ordered GaP0.4As0.4Sb0.2 (Cm) was studied in LDA (remark: doubtful: it includes the strain energy of another functional's geometry), where its formation energy equals -0.31 eV/atom.